compound & case & method & remark & peak cross-section of the O K-edge absorption (1st of 2 peaks) [Mb] & peak cross-section of the O K-edge absorption (2nd of 2 peaks) [Mb] \\
\hline
amorphous InGaZnO4 of low density (4.75 g/cm³) & O atom (neighbours Ga at 1.80 Å (which has 4 O), Zn at 1.91 Å (4 O), In at 2.10 Å (5 O)), defect-free, quenched sample 2, 1 eV broadening, energy scale calibrated to ZnO's measured peak & r2SCAN with half a core hole & not checked against measurements; a learned potential made the glass & 1.04 & 0.54 \\